Simulation summary

According to WC, intermetallic TiNi$_{2}$AuZn$_{2}$ (space group P4mm) (-2.4% biaxial strain in the (100) plane, other dimensions held) has a computed energy band gap of 0.00 eV.